Simulation summary

Al23GdGe5O48Ti (P1) by r2SCAN meta-GGA (remark: the magnetic order is undecided) -> maximum atomic magnetic moment μ_max 6.79 Bohr magnetons, μ_0M_s 0.10 T, lowest energy among non-FM spin configurations, referenced to FM 0.0 meV per magnetic atom
C2WZr (10-14) surface (R-3m) by RPBE -> CO adsorption energy (RPBE) -0.70 eV